Simulation summary

According to RPBE, a Pb substitutional on Ga in rhombohedral InGaZnO₄ [R3m] (1 out of 4) (remark: doubtful) has a total magnetization of the cell of 0.112 Bohr magnetons and a largest on-site spin moment of 0.028 Bohr magnetons.
At the PBEsol level, a neutral Se-on-Sb antisite (next to 3 S and 3 Se) in a sheet of Sb₂SSeTe (supercell size: 35 atoms) (remark: doubtful: the moment doesn't fit the electron count, so bands are partly filled on this k-mesh) shows a total magnetization of the cell of 0.836 Bohr magnetons and a largest on-site spin moment of 0.137 Bohr magnetons.
At the HSE06+D3(BJ) level, an As substitutional on S (site 1 of 3) in triclinic Cd₂SSe [P1] (1 out of 6) (remark: doubtful) shows a total magnetization of the cell of 0.000 Bohr magnetons and a largest on-site spin moment of 0.000 Bohr magnetons.
At the r2SCAN level, a neutral N vacancy (next to 2 Si) in rhombohedral Hf₃Si₃N₈ [R3] (supercell size: 28 atoms) shows a total magnetization of the cell of 1 Bohr magnetons and a largest on-site spin moment of 0.112 Bohr magnetons.
According to PBE, a neutral Zn vacancy (site 3 of 3) in Mg3Zn5O8 [Amm2] (32-atom cell) has a total magnetization of the cell of 2 Bohr magnetons and a largest on-site spin moment of 0.364 Bohr magnetons.
At the HSEsol level, a neutral S vacancy in hexagonal WMoS₂Te₂ [P-6m2] (supercell size: 24 atoms) (remark: doubtful) shows a total magnetization of the cell of 0.490 Bohr magnetons and a largest on-site spin moment of 0.095 Bohr magnetons.
According to PBE, N substituting for O (site 3 of 8) in HfZrTi2O8 [Pm] (1 in 16) has a total magnetization of the cell of 1.001 Bohr magnetons and a largest on-site spin moment of 0.518 Bohr magnetons.
At the PBEsol level, a neutral Cd vacancy in CdZnO2 [P-4m2] (under -2.4% of biaxial strain in the (001) plane (on the ordered crystal's own axes), 32-atom cell) (remark: doubtful: the moment doesn't fit the electron count, so bands are partly filled on this k-mesh) shows a total magnetization of the cell of 1.618 Bohr magnetons and a largest on-site spin moment of 0.206 Bohr magnetons.